[OFR2] Ir: bulk modulus B_0 = 384 GPa; vs lab value: bulk modulus = 360 GPa (fcc, powder, 298 K, XRD compression EoS fit)